PBEsol run on YScTa2O8 (space group No. 3) finished: mean distance from Y to its 8 nearest neighbours = 2.425 Å, mean distance from Sc to its 8 nearest neighbours = 2.368 Å
r2SCAN run on LaYNb2O8 (space group P2) finished: mean distance from Y to its 8 nearest neighbours = 2.398 Å, mean distance from La to its 8 nearest neighbours = 2.474 Å
PBE run on YAlTaNbO8 (space group No. 3) finished: mean distance from Y to its 8 nearest neighbours = 2.485 Å, mean distance from Al to its 8 nearest neighbours = 2.309 Å